* tetragonal TcIrPtBe in #99: r2SCAN ΔHf -0.46 eV per atom
* tetragonal MgSn3Te4 in #139: vdW-DF3-opt2 mass density 5.99 g/cc, energy relative to competing phases 26 meV per atom, D(EF) 0.01 per eV per atom
* K2AgSbS3 in P213: r2SCAN m*_DOS,e 5.60 m₀, m*e along the lightest axis 1.54 m₀, electron effective mass in the heaviest direction 1.54 m₀, vertical energy gap from the conduction band edge to the next band up 0.09 eV, hole DOS mass 12.55 m₀, effective hole mass mh* along the direction of smallest mass 10.22 m₀
* orthorhombic PbS in #63: r2SCAN+rVV10 conduction-band effective mass 0.25 m₀; vs observed: PbS (halite, Fm-3m): electron mass 0.16 m_e (density-of-states)
* hexagonal LuCuSi in #186: r2SCAN ΔHf -0.69 eV per atom
* Ba3Mn2Cd4Sb6 in C2/m: r2SCAN+rVV10 conduction-band effective mass 0.44 m₀
* trigonal CsNbO2F2 in #157: HSE06 calculated smallest direct band-gap energy Eg,dir 5.35 eV
* rhombohedral LiCaCl3 in #161: r2SCAN mass density 2.18 g/cc, energy relative to competing phases 15 meV per atom, energy of cohesion 3.97 eV per atom